Within GGA-PBEsol, Ge1 Li1 Os1 Ta1 (F4̄3m, No. 216) is found to have a static dielectric constant of 36.4.
Al4 As1 P2 Sb1 (I4̄2m, No. 121) was studied in GGA-PBEsol (remark: doubtful), where its static dielectric constant equals 11.7.
Within r²SCAN, In2GaAl2Sb5 (I-4m2) (remark: doubtful) is found to have a static dielectric constant of 14.7.
Ca1 Se1 (P6₃/mmc, No. 194) was studied in r²SCAN, where its static dielectric constant equals 7.5. In experiments on Ca1 Se1 (Fm-3m), the static permittivity is 7.8.
Within GGA-PBEsol, Hf1 Mg1 O6 Sc1 Y1 (R3, No. 146) (biaxial ε∥ = -3.6%, (0001) plane) is found to have a static dielectric constant of 15.3.
Within GGA-PBEsol, Cs2GeF2Cl4 (I4/mmm) (+1% biaxial strain in the (001) plane) is found to have a static dielectric constant of 6.7.
Within GGA-PBEsol, Al1 B3 Ga1 N5 (R3m, No. 160) (+1.5% (0001) biaxial strain, out-of-plane dimension fixed) is found to have a static dielectric constant of 10.3.
Within GGA-PBEsol, Ba1 Ca1 Cd1 Se3 (Cmcm, No. 63) is found to have a static dielectric constant of 14.4.
Within r²SCAN, chalcopyrite LiInTe2 (I-42d) (+2.4% biaxial strain in the (110) plane) is found to have a static dielectric constant of 9.3. Experiment gives unstrained LiInTe2 (tetragonal, I-42d) a static permittivity of 7.9.
Within r²SCAN, Li3 Na3 Po2 Te1 (Imm2, No. 44) (+2.25% [001] uniaxial strain) is found to have a static dielectric constant of 8.8.
Within r²SCAN, Li2 Na1 P2 Y1 (P3̄m1, No. 164) is found to have a static dielectric constant of 24.0.
Within GGA-PBEsol, Ag2 Au1 S4 Ti1 Tl1 (P4̄2m, No. 111) is found to have a static dielectric constant of 9.9.
Within GGA-PBEsol, Ba2 Mg2 O2 Se1 Te1 (P3m1, No. 156) is found to have a static dielectric constant of 10.3.
Ag2 Cu1 Ta1 Te4 (P4̄2m, No. 111) (under 6 GPa pressure) was studied in GGA-PBEsol (remark: doubtful), where its static dielectric constant equals 11.9.
Ba2 H2 Se1 (I4/mmm, No. 139) was studied in GGA-PBEsol, where its static dielectric constant equals 13.2.
Within DFT-LDA, SrHOI (P63mc) (at 6 GPa) is found to have a static dielectric constant of 7.1.